Computed values

Compound & Symmetry & System & Functional & Remark & Electron affinity [eV] \\
\hline
NaP15 & P-1 & (001) surface, ending in P over 2 P, 2 P, P and P, from the bulk band edges & r²SCAN+rVV10 & - & 4.10 \\
eitelite C$_2$MgNa$_2$O$_6$ (0001) & - & Na termination above CO$_3$, from the bulk band edges & HSE06 & - & -0.49 \\
GaInN$_2$ (010) & Pmc2$_1$ & InN termination above Ga, from the bulk band edges & HSE06 & - & 4.04 \\
N$_2$Se$_2$Sn (100) & C2/m & Se termination above N, from the bulk band edges & r²SCAN+rVV10 & - & 5.49 \\
AlMnSi (110) & I4mm & AlMnSi termination above AlMnSi, from the bulk band edges & r2SCAN & - & 3.51 \\
Co$_2$F$_2$O$_3$Se (001) & Pnma & Se termination above 2 O (out of O$_2$F$_2$), 2 F (out of O$_2$F$_2$), O and 4 Co, from the bulk band edges & r²SCAN+U & - & 3.07 \\
CdMg$_2$Se$_2$Te (100) & Cmc2$_1$ & CdTe termination above MgSe, from the bulk band edges & r²SCAN+rVV10 & - & 3.86 \\
MgNiO$_2$ (101) & I4$_1$/amd & NiO termination above MgO, from the bulk band edges & r²SCAN+U & - & 1.93 \\
As$_2$Cs$_4$MnS$_8$ (001) & P$\bar{1}$ & Cs termination above 2 S, from the bulk band edges & HSE06 & - & 1.18 \\
As$_2$O$_9$Sr$_2$V (10$\bar{1}$) & Cc & 2 O termination above 2 O and Sr$_2$VOAs$_2$, from the bulk band edges & HSE06 & - & 3.65 \\
Bi$_2$F$_{12}$Zn (011) & P$\bar{1}$ & F termination above F and F, from the bulk band edges & HSE06 & - & 8.14 \\
Zn$_2$TiO$_4$ (zinc orthotitanate) & Imma & (101) surface plane, a half-occupied layer of Zn termination above Zn and 4 O, from the bulk band edges & HSE06 & - & 2.33 \\
MnO$_6$Sr$_2$W (001) & P2$_1$/c & O termination above 2 Sr, from the bulk band edges & HSE06 & - & 0.69 \\
IrMg$_3$O$_6$ (11$\bar{2}$0) & R$\bar{3}$ & O termination above 2 Mg, from the bulk band edges & r2SCAN & - & 5.10 \\
Ag7PS6 & P213 & (100) surface, ending in AgS (out of Ag2S) over Ag (out of Ag2S), Ag, Ag, 4 S, Ag, S, Ag, Ag, 2 P, Ag, Ag, S, Ag, 4 S, Ag, Ag, Ag2S and Ag2S, from the bulk band edges & HSE06 & - & 4.23 \\
Ag2GeO3 & P212121 & (010) surface, ending in O over O and AgGe, from the bulk band edges & r2SCAN & - & 5.25 \\
CuGa$_2$O$_{10}$Se$_3$ (001) & Pmna & O termination above Se, from the bulk band edges & HSE06 & - & 3.73 \\
BiGdO$_3$ (010) & Cm & Gd termination above 2 O, from the bulk band edges & HSE06 & - & 0.74 \\
Cd$_2$Hg$_2$Se$_5$Zn (1110) & I$\bar{4}$m2 & Cd2Hg2Se5Zn termination above Cd2Hg2Se5Zn, from the bulk band edges & r²SCAN+rVV10 & - & 5.35 \\
CuNb$_3$O$_8$ (10$\bar{1}$) & P2$_1$/c & 4 O termination above Nb, from the bulk band edges & HSE06 & - & 4.46 \\
Ag2MgGeTe4 & I-42m & (110) surface, ending in Te over 2 Ag, from the bulk band edges & HSE06 & - & 5.09 \\
dysprosium aluminate perovskite (001) & - & 2 O termination above O, from the bulk band edges & r2SCAN & 4f levels left out & 0.51 \\
Sr2MnTeO6 & I4/m & (121) surface, ending in half a plane of Te over SrO, from the bulk band edges & r²SCAN+U & - & 2.05 \\
Ba$_3$CaSn$_2$ (011) & Ibam & Sn termination above Ba, from the bulk band edges & HSE06 & - & 2.66 \\